Calculated properties

- TaGa2 [I41/amd], (001) surface: DFT-r2SCAN surface energy 1.47 J/m²
- ordered Mg0.25Hg0.25Zn0.5Te [I-42m]: r2SCAN+rVV10 volume 30.9 Å³ per atom
- CdSiN2 [Pna21]: a photodiode's simulation (drift-diffusion, with HSE06's gap and AMSET on r2SCAN's bands) (remark: for evenly absorbed light, since the calculation absorbs none) photodiode bandwidth 22.61 GHz, saturation current density 5820.6 A/cm²
- Zn3BeS4 (zinc beryllium sulfide) [I-42m]: evGW0 from r2SCAN least direct gap by evGW0 4.61 eV